DFT results

When ZrCu2Al5 (I4/mmm) is calculated with DFT (r2SCAN), the magnetization M is 0.0 μB/atom.

When HgCd2 (I4/mmm) is calculated with DFT (r2SCAN), the magnetization M is 0.0 μB/atom.

We ran DFT (r2SCAN) on Y2Ga7 (P-3m1) and found that its magnetization M is 0.0 μB/atom.

We ran DFT (r2SCAN) on Sc5O2 (C2/c) and found that its magnetization M is 0.0 μB/atom.

We ran DFT (PBEsol) on Hf2ZnN (P6_3/mmc) and found that its magnetization M is 0.0 μB/atom.

When La2CrO6 (C2/c) is calculated with r2SCAN+rVV10, the magnetization M is 0.0 μB/atom.

When Zr3GeN (Cmcm) is calculated with DFT (r2SCAN), the magnetization M is 0.0 μB/atom.

We ran DFT (r2SCAN) on Zr2GeTe (P6_3/mmc) and found that its magnetization M is 0.0 μB/atom.

We ran DFT (r2SCAN) on ZrCoZn (Imma) and found that its magnetization M is 0.3 μB/atom.

We ran DFT (r2SCAN) on HfTaAl6 (P4/mmm) and found that its magnetization M is 0.0 μB/atom.

We ran DFT (r2SCAN) on Ra2CaO3 (P-3m1) and found that its magnetization M is 0.0 μB/atom.

When Cu4Al (P2_13) is calculated with DFT (r2SCAN), the magnetization M is 0.0 μB/atom.

We ran DFT (r2SCAN) on alpha-PbBiVO5 and found that its magnetization M is 0.0 μB/atom.

We ran DFT (r2SCAN) on Zr5Ir3 (P6_3/mcm) and found that its magnetization M is 0.0 μB/atom.

When BaCu2S2 (I4_1/amd) is calculated with DFT (r2SCAN), the magnetization M is 0.0 μB/atom.